C2H12In2N2 (P2_1/c)
functional: r2SCAN+D3(BJ)
atomic volume: 11 Å³/atom

Si3W2C2N3 (R3m), at 16 GPa
functional: DFT (LDA)
D(E) averaged from about 0.2 eV below to about 0.2 eV above E_F: 0.209 states/eV per atom

potassium iron oxide K6Fe2O5 (Cm)
functional: hybrid DFT (HSE06)
magnetization M: 0.0 Bohr magnetons per atom

vanadium dioxide(R), spins up-down-up-down
functional: PBEsol+SOC
remark: doubtful
maximum local spin moment: 0.002 μ_B

lanthanum aluminum oxide LaAlO (P4/nmm)
functional: DFT (r2SCAN)
length of lattice vector a: 3.993 Å
lattice constant c: 8.489 Å
D_calc: 4.462 g/cm³
mean nearest-neighbour distance: 2.553 Å
shortest Al–neighbor distance in the first coordination shell: 2.959 Å
maximum first-shell bond length around aluminum: 2.959 Å

LiCd2GaSe3S (Cc)
functional: AM05
remark: doubtful: it includes the strain energy of another functional's geometry
configurational energy relative to the ordered Cm structure containing 67% unlike pairs: 38.55 meV/atom

15R-zinc sulfide, +2.25% shear strain between [1-100] and [11-20]
functional: M05
calculated band gap: 4.3 eV
measured: unstrained ZnS (zincblende, F-43m): band gap = 3.68 eV (300 K)

strontium yttrium telluride SrY2Te4 (P2/m)
functional: DFT (r2SCAN)
formation enthalpy: -1.8 eV per atom

SrAgAuSiTe3Se (P1)
functional: hybrid DFT (HSE06)
length of lattice vector a: 6.696 Å
unit cell dimension b: 7.023 Å
lattice constant c: 6.894 Å
D_calc: 5.888 g/cm³
mean nearest-neighbour distance: 2.552 Å

hafnium gallium carbide Hf2GaC (R3m)
functional: SCAN+rVV10
avg. Fermi velocity v_F: 6.389 10⁵ m/s

α-krypton difluoride, at 1 GPa
functional: HSE06+D3
calculated band gap: 5.3 eV

niobium molybdenum aluminum boride Nb3MoAl2B2 (P3m1)
functional: DFT (r2SCAN)
D_calc: 6.285 g/cm³
mean nearest-neighbour distance: 2.361 Å
length of lattice vector a: 3.155 Å
lattice constant c: 13.79 Å
⟨d_NN⟩ (Mo site, 3-fold coordination): 2.159 Å

lithium niobate-type magnesium titanate, +1.5% uniaxial strain along [1-100]
functional: r2SCAN+rVV10
remark: doubtful
electron effective mass m*: 1.85 m_0

ordered Hf0.25Zr0.5Ti0.25Te2 (P2/m), at 4 GPa
functional: DFT (r2SCAN)
D(E) averaged from about 0.4 eV below to about 0.4 eV above E_F: 0.318 states/eV per atom

W2N3 (P63/mmc)
functional: DFT (LDA)
D(E) averaged from about 0.2 eV below to about 0.2 eV above E_F: 0.426 states/eV per atom

titanium niobium nitride Ti3Nb4N7 (R-3m), at 6 GPa
functional: DFT (r2SCAN)
length of lattice vector a: 3.027 Å
lattice constant c: 53.10 Å
D_calc: 7.249 g/cm³
mean nearest-neighbour distance: 2.148 Å

B2 titanium aluminide (Pm-3m)
functional: PBEsol+SOC
D(E) averaged from about 0.2 eV below to about 0.2 eV above E_F: 1.166 states/eV per atom

potassium thallium bromide KTlBr2 (R-3m)
functional: N12
electron effective mass m*: 0.45 m_0

LuSbO4 (P2_1/c)
functional: r2SCAN+D3(BJ)
atomic volume: 12 Å³/atom

C18H10Cl2O2Te2 (P2_1/c)
functional: HSE06+D3
calculated band gap: 1.7 eV

C (Cmcm)
functional: HSE06@PBE
calculated minimum direct band gap: 4.655 eV
measured: C (diamond, Fd-3m): smallest direct gap = 7.3 eV

titanium iridium germanide TiIrGe (P-6m2)
functional: PET-OMat-S (machine-learned potential)
shear modulus (VRH average): 66.14 GPa
Young's modulus (Voigt–Reuss–Hill average): 177.1 GPa
second-order elastic constant C11: 335.8 GPa
second-order elastic constant C12: 212.6 GPa
second-order elastic constant C13: 76.94 GPa
second-order elastic constant C33: 283.9 GPa

titanium niobium nitride TiNbN2 (P4/mmm), -0.8% biaxial strain in the (001) plane
functional: hybrid DFT (HSE06)
atomic volume: 10 Å³/atom

Pb2SnS2Te (P3m1)
functional: DFT (LDA)
calculated band gap: 0.2 eV